{"compound": "low-cristobalite SiO2 (101) facet terminated by single silanols at 4.9/nm²", "system": "N atom (in C6H20InN3; bonded to H, 2 C and In; donating an H bond to O; one of 2 alike) of reacted In(NMe2)3 (turned into C6H20InN3 (with H2 from the slab, on O)), surface concentration Γ = 0.61 nm⁻²", "method": "PBEsol ΔSCF on r2SCAN+rVV10 geometries", "remark": "not checked against measurements; other products may be lower", "core-level N 1s binding-energy shift (relative to N bonded to 2 C and In in gaseous In(NMe2)3) [eV]": 2.73}